O vacancy with added N near the amorphous ZrO2/amorphous Al2O3 interface (depth in a-Al2O3 = 0.1 Å, relative to interface 1) was studied in TASK (remark: one site in one model; the same calculation in HSE06 missed its lab check), where its +2/0 trap level above the valence band edge of amorphous ZrO2 equals 1.23 eV and its 0/-1 trap level above the valence band edge of amorphous ZrO2 equals 1.47 eV.